Computed values

With r2SCAN, we obtain for L12 Al3Lu(111) under a thin melt-quenched SiO2 layer (layer of 40 atoms per nm², mean of 2 samples, 120 Å² surface cell) (remark: not checked against measurements; a learned potential made the layer) a fraction of reflected electrons that keep their in-plane wavevector of 0.36 and a fraction of electrons reflected into another band of 0.42.
With PBEsol, we obtain for a (110) superlattice of rutile TiO2 and SnO2 (1 and 3 cation planes in turn, stress-free, space group Pm, the ideal rutile cell's axes a ≤ b, single domain at 0 K and fixed strain) (remark: the same calculation in r2SCAN+rVV10 missed its lab check; undoped rutile TiO2 comes out much too soft) a permittivity between fields of ±1 MV/cm (normal to the layers) of 17.1, a polarization induced by 1 MV/cm (normal to the layers) of 1.42 μC/cm² and an energy density stored at 1 MV/cm (normal to the layers) of 0.71 J/cm³.
Calculations on an O atom (bonded to 2 Ga and 1 Zn; 3.62 Å from the defect) (the higher in coupling of 2 such) at interstitial H (charge -1; as a hydroxyl; nearest metals Ga at 2.4 Å, Zn at 2.6 Å, In at 2.9 Å, Zn at 3.0 Å and Zn at 3.0 Å) in a-InGaZnO (In:Ga:Zn = 1:3:2) with r2SCAN (remark: such values missed their lab check; a learned potential made the glass; metals trap two of the electrons, and in HSE06 such forms are almost never as stable as charge +1; includes a lasting rearrangement of the glass) yield a quadrupole coupling C_Q of ¹⁷O of 5.87 MHz and a field-gradient asymmetry η of 0.37.
With r2SCAN+rVV10, we obtain for the clean Ru(10$\bar{1}$0) surface (in-plane supercell area: 0.92 nm2) (remark: r2SCAN+rVV10's magnetism here may be an artefact) a work function of 4.86 eV.
With transition-state theory on rev-vdW-DF2//r2SCAN+rVV10, we obtain for tetrakis(dimethylamido)hafnium adsorbed on a full inhibitor layer of aniline (bound by aniline → C6H6N* + ½ H2; 2.0 per nm²), less one molecule per cell, on clean W(110) surface (1.48 nm² periodic slab model) (remark: not checked against measurements; with estimated vibrations) a Arrhenius activation energy of molecular desorption (250 °C) of 2.11 eV, a log10 of the rate constant of molecular desorption in s⁻¹ (150 °C) of -1.4, a log10 of the rate constant of molecular desorption in s⁻¹ (250 °C) of 3.4 and a log10 of the rate constant of molecular desorption in s⁻¹ (350 °C) of 6.6.
Calculations on the gas-phase dissociation MgEt(OH) → Mg(OH) + C2H5 with ωB97M-V//ωB97X-D3(BJ) (remark: not checked against measurements) yield a bond dissociation energy at 0 K of 2.51 eV.
With r2SCAN with HSE06 band edges, we obtain for B on As's site in zinc-blende GaAs (F-43m) (in the growth that favours it most, with chemical potentials relative to the elements of -0.09 eV for B and -0.9 eV for As) (remark: not checked against measurements) a formation energy with Fermi level at valence band top (charge -2) of 2.88 eV and a formation energy with Fermi level in mid gap of 1.52 eV.
Calculations on a free-standing 0.9 nm thick (0001) film of Pd2Si (P-62m) (5 atomic layers, both faces Pd/Si-terminated and cut 1.75 Å above the next Pd/Si layer) with r2SCAN (remark: not checked against measurements) yield an excess energy over the bulk crystal (0 K, surplus atoms referred to diamond Si) of 0.282 eV/atom and an excess energy per nominal surface area (0 K, surplus atoms referred to diamond Si) of 1.43 J/m².
With PBEsol, we obtain for Ni diffusion along the Σ5 (310)[001] symmetric tilt grain boundary in fcc Al (remark: the same calculation in r2SCAN missed its lab check) an energy of the substitutional Ni above the most stable state of Ni there of 0.46 eV, an energy of the pair of substitutional Ni and a vacancy on Al sites above the most stable state of Ni there of 0.72 eV and an energy of the Ni interstitial or interstitialcy above the most stable state of Ni there of 0.00 eV.
With HSE06, we obtain for the H-O pair (H$_{\mathrm{i}}$–O$_{\mathrm{i}}$) in monoclinic Ga$_{2}$O$_{3}$ (energetically preferred configuration in each charge state) (remark: not checked against measurements) a transition level above the valence band top at a hydrostatic volume change of -1.5% (+1/-1) of 2.597 eV, a transition level above the valence band top at a hydrostatic volume change of +1.5% (+1/-1) of 2.510 eV, a transition level above the valence band top at -2% biaxial strain in the (001) plane (+1/-1) of 2.640 eV, a transition level above the valence band top at +2% biaxial strain in the (001) plane (+1/-1) of 2.367 eV, a transition level above the valence band top at -1% strain under uniaxial stress along [100] (+1/-1) of 2.579 eV and a transition level above the valence band top at +1% strain under uniaxial stress along [100] (+1/-1) of 2.528 eV.
Calculations on an O atom (bonded to 3 Ga at 1.87 to 1.89 Å) in amorphous Ga-Zn oxide (Ga:Zn = 5:1) (defect-free, quenched sample 1) with r2SCAN with semicore states (remark: such values missed their lab check; a learned potential made the glass) yield a quadrupole coupling C_Q of ¹⁷O of 6.34 MHz.
Calculations on a Ga atom (bonded to 4 O; 3.62 Å from the defect) at an O vacancy (charge +2; the missing O was bonded to 1 In, 1 Ga and 2 Zn; nearest metals Zn at 2.0 Å, Ga at 2.1 Å, Zn at 2.1 Å, In at 2.9 Å and Zn at 3.1 Å) in amorphous InGaZnO4 of low density (4.75 g/cm³) with r2SCAN (remark: not checked against measurements; a learned potential made the glass; without the cell's charged background, about 0.2 eV higher per unit of positive charge; with the core hole its sign may differ) yield an initial-state Ga 1s binding-energy shift (relative to its element's mean in the defect-free film) of 0.69 eV and an initial-state Ga 1s binding-energy shift (relative to the same atom without the defect) of 0.82 eV.
Calculations on antipolar orthorhombic (Pbca) HfO2 with Al on 3.12% of the cation sites and F on 1.56% of the anion sites (stress-free, one quasi-random Hf31AlO63F cell) with r2SCAN+rVV10 (remark: not checked against measurements) yield an energy relative to the polar Pca21 phase of -10.0 meV per formula unit.
Calculations on a surface Ir atom (bonded to 9 Ir, and to Cl and Mo of the adsorbate; 0.1 Å above the adsorbate-free surface's top heavy atom) beside reacted MoOCl4 (split into Cl3MoO (on Ir) and Cl (on Ir)) on clean Ir(111) surface (0.98 nm⁻² coverage) with PBEsol ΔSCF on r2SCAN+rVV10 geometries (remark: its lab check passed, but had no case like this; other products may be lower) yield a core-level Ir 4f7/2 binding energy (from the Fermi level, calibrated to one measured line) of 60.56 eV and a core-level Ir 4f7/2 binding-energy shift (relative to the substrate's own line) of -0.25 eV.
With ωB97M-V//ωB97X-D3(BJ), we obtain for dissociative electron attachment to gas-phase V(O)H yielding O⁻ and VH (remark: not checked against measurements; unsure, as CCSD(T) disagrees) a thermochemical threshold energy at 0 K of 4.70 eV.
With r2SCAN+rVV10 on r2SCAN geometries, we obtain for an extra Cu atom in amorphous SiOₓ with x = 1.75 (mean over cells' lowest sites) (remark: not checked against measurements; the glass is a bond-switching model) a transition level above valence band (+1/0) of 2.95 eV and a transition level above valence band (0/-1) of 2.99 eV.
Calculations on Si dangling bond back-bonded to two Si and one O near the interface of the HfO$_{2}$/SiO$_{2}$/Si(001) stack (0.5 Å into the Si from interface 4, the lower (001) face of Si against SiO2, total charge 0, reaction: Si-H + H2S → Si-SH + H2) with r2SCAN (remark: one path at one site in one model; the products have a lower arrangement; not checked against measurements) yield a reverse barrier of 1.03 eV and a reaction energy (final less initial state) of 0.53 eV.
Calculations on a C atom (in C3H9Si; bonded to 3 H and Si; one of 3 alike) of the adsorbed product of the step SiMe3(NMe2) → SiMe3* + NMe2* on bare wurtzite ZnO(10-10) (coverage 0.75 per nm²) with r2SCAN ΔSCF on r2SCAN+rVV10 geometries (remark: not checked against measurements; the product may have lower forms) yield a core-level C 1s binding-energy shift (relative to C bonded to 3 H and Si in gaseous SiMe3(NMe2)) of -0.23 eV, an initial-state part of the C 1s shift (relative to C bonded to 3 H and Si in gaseous SiMe3(NMe2)) of 1.03 eV and a final-state (screening) part of the C 1s shift (relative to C bonded to 3 H and Si in gaseous SiMe3(NMe2)) of -1.26 eV.
With r2SCAN+rVV10, we obtain for the reaction O-H* + Ru(acac)3 → O-Ru(acac)2* + Hacac (Ru(acac)3 = tris(acetylacetonato)ruthenium) on β-Si3N4(0001) with 6.0 OH and 6.0 NH per nm² (1.50 nm² cell) (remark: the saddle covers only part of the step; the slab has a lower form) a zero-point correction to the transition-state energy (relative to the separated reactants) of 0.03 eV.
With r2SCAN, we obtain for Si (Fd-3m) (in tension along [100], other stresses relaxed) a transverse strain (along [010], at 1% tensile strain) of -0.3 %, a transverse strain (along [010], at 2.5% tensile strain) of -0.6 %, a transverse strain (along [010], at 5% tensile strain) of -1.2 %, a transverse strain (along [010], at 7.5% tensile strain) of -1.7 %, a transverse strain (along [010], at 10% tensile strain) of -2.1 % and a transverse strain (along [010], at 12.5% tensile strain) of -2.5 %.
With ωB97M-V/SMD//B3LYP-D4, we obtain for the aqueous cleavage of the Zr-O bond of Zr(OH)2F-OZr(OH)3 (a cluster model of ZrO2) by water (3 further explicit waters, in pure water, hydrolysis) (remark: this method missed its lab check; the metal has fewer neighbors than in many solids, so may react far more easily than its film; the metal may hold too few waters; ωB97M-V's barriers on metals are below measured ones; forms with a further bridge, which can be much lower, were left out) a Gibbs energy barrier at 25 °C (largest rise from the reactants or any minimum reached first) of 56.9 kJ/mol and a log10 of the Eyring rate per bond in s⁻¹ (25 °C, in pure water) of 2.8.
With RPBE//r2SCAN+rVV10, we obtain for the etch step (*Ge)Ge(OH)3 + H2O(g) → *GeH + Ge(OH)4(g) (H2O breaking the last Ge-Ge back bond; once the site has reacted with 2 H2O) on Si0.5Ge0.5(100)-(2×1), with one H on each dimer atom (1.22 nm² cell) (remark: not checked against measurements; one random arrangement of the alloy) an adsorption energy before reaction (negative if bound) of -0.18 eV, a reaction energy (from the separated reactants to the separated products) of -0.36 eV, a reaction energy (from the separated reactants to the adsorbed products, before desorption) of -0.08 eV and a desorption energy of the gaseous product of -0.29 eV.
Calculations on P incorporated on the Se sublattice (PSe) in cristobalite-like GeSe$_{2}$ (I$\bar{4}$2d, #122) with DD-RSH-CAM (remark: this method missed its lab check on levels) yield a zero phonon line (electron capture at charge 0) of 1.49 eV, a relaxation energy (electron capture at charge 0) of 0.31 eV, a mean phonon energy (electron capture at charge 0) of 32 meV, a lower bound on the Huang Rhys factor (electron capture at charge 0) of 9.8, a classical barrier to nonradiative capture (electron capture at charge 0) of 1.12 eV and an emission peak if radiative (electron capture at charge 0) of 1.18 eV.
Calculations on monoclinic (P21/c) ZrO2 with Si on 6.25% of the cation sites (clamped to the polar phase's (111) plane at -2% biaxial strain, in its own lowest orientation, one quasi-random Zr30Si2O64 cell) with r2SCAN+rVV10 (remark: not checked against measurements; the monoclinic phase is strongly distorted) yield a shortest edge of the pseudocubic cell of 5.033 Å, a middle edge of the pseudocubic cell of 5.193 Å and a longest edge of the pseudocubic cell of 5.374 Å.